DFT results

1. a-Ga-Zn-O (cation ratio Ga:Zn = 1:2), Zn atom (bonded to 4 O; 3.32 Å from the defect) at an O vacancy (charge +2; the missing O was bonded to 1 Ga and 3 Zn; nearest metals Zn at 2.3 Å, Zn at 2.8 Å, Zn at 3.3 Å, Zn at 3.3 Å and Zn at 3.6 Å): r²SCAN (remark: such values missed their lab check; a learned potential made the glass; includes a lasting rearrangement of the glass) C_Q(⁶⁷Zn) 21.4 MHz, η (EFG) 0.68
2. a-Ga-Zn-O (cation ratio Ga:Zn = 1:5), Zn atom (bonded to 4 O; 2.77 Å from the defect) at interstitial H (charge -1; as a hydroxyl; nearest metals Zn at 2.3 Å, Zn at 2.5 Å, Zn at 2.8 Å, Zn at 3.0 Å and Zn at 3.4 Å): LAK on r2SCAN geometries (remark: such values missed their lab check; a learned potential made the glass; metals trap two of the electrons, and in HSE06 such forms are almost never as stable as charge +1; includes a lasting rearrangement of the glass) C_Q(⁶⁷Zn) 25.1 MHz